Q: What does rev-vdW-DF2//r²SCAN+rVV10 give for the reaction Al* + 3 F* + 3 SiI4(g) → Al vacancy + AlI3(g) + 3 SiFI3(g) at a top Al atom (originally bonded to 5 F) on α-AlF3(01-12) at its fivefold site (1.92 nm² cell) (remark: r2SCAN+rVV10 missed its lab check on which materials etch)?
A: The overall reaction energy per removed atom is 4.27 eV.

Task: estimate the ωB97M-V//r²SCAN+rVV10 result for the reaction Hf* + 4 F* + iPrOH(g) → Hf vacancy + HfF3(OiPr)(g) + HF(g) at a top Hf atom (originally bonded to 6 F) on HfF4 (100) surface (1.52 nm² slab cell) (remark: r2SCAN+rVV10 missed its lab check on which materials etch).
Answer: overall reaction energy per removed atom 3.99 eV

Task: estimate the rev-vdW-DF2//r²SCAN+rVV10 result for the etch reaction 1/2 Al2O3(s) + 3 CF3COOH(g) → Al(CF3COO)3(g) + 1.5 H2O(g) of solid Al2O3 (space group R-3c) (remark: only r2SCAN+rVV10 has a lab check's verdict).
Answer: overall reaction energy per removed atom 0.78 eV